According to r2SCAN+D4, CdSe2Zn [P-4m2] has a VRH shear modulus G of 14.18 GPa and a Young's modulus (Voigt–Reuss–Hill average) of 35.92 GPa.
At the PET-OMat-S+D3(BJ) (machine-learned potential) level, Al2GaIn3S3Se3 [Cm] shows a VRH shear modulus G of 18.11 GPa, a Young's modulus (Voigt–Reuss–Hill average) of 45.44 GPa, a Γ-point frequency of the computational cell's topmost phonon branch of 369.3 cm⁻¹ and a ΔH_mix relative to InGaSSe (P3m1) and InAlSSe (P3m1) of -3.372 meV/atom.
According to SevenNet-l3i5 (machine-learned potential), CoCuInSb [Pmn21] has a VRH shear modulus G of 20.79 GPa, a Young's modulus (Voigt–Reuss–Hill average) of 58.19 GPa and a Poisson's ratio (Voigt–Reuss–Hill average) of 0.399.
According to MACE-MPA-0 (machine-learned potential), AgIn6Ni5 [Pmmm] has a VRH shear modulus G of 40.93 GPa, a Young's modulus (Voigt–Reuss–Hill average) of 106.0 GPa and a Poisson's ratio (Voigt–Reuss–Hill average) of 0.295.
According to DFT-PBE, Ba4ZrSnHf2O12 [I4/mmm] has a VRH shear modulus G of 95.37 GPa, a Young's modulus (Voigt–Reuss–Hill average) of 236.4 GPa and a Γ-point frequency of the computational cell's topmost phonon branch of 765.8 cm⁻¹.
According to PET-MAD-S 1.6 (machine-learned potential), Ge3N8Sn3 [C2] has a VRH shear modulus G of 69.26 GPa, a Young's modulus (Voigt–Reuss–Hill average) of 178.6 GPa, a Γ-point frequency of the computational cell's topmost phonon branch of 819.5 cm⁻¹, a Poisson's ratio (Voigt–Reuss–Hill average) of 0.289, a Vickers hardness predicted by an empirical model of 10.46 GPa and a longitudinal wave velocity of the polycrystalline aggregate of 6.123 km/s.
At the MACE-MPA-0 (machine-learned potential) level, Cl6CsKSn [F-43m] shows a VRH shear modulus G of 4.73 GPa, a Young's modulus (Voigt–Reuss–Hill average) of 11.73 GPa, an elastic tensor component C11 of 12.83 GPa, an elastic tensor component C12 of 4.82 GPa, an elastic tensor component C44 of 5.29 GPa and a Poisson's ratio (Voigt–Reuss–Hill average) of 0.239.
At the MACE-MPA-0 (machine-learned potential) level, AlGaIn2O6 [R3] shows a VRH shear modulus G of 81.32 GPa, a Young's modulus (Voigt–Reuss–Hill average) of 210.1 GPa, an elastic tensor component C11 of 320.3 GPa, an elastic tensor component C12 of 146.1 GPa, an elastic tensor component C13 of 91.98 GPa and an elastic tensor component C33 of 241.4 GPa.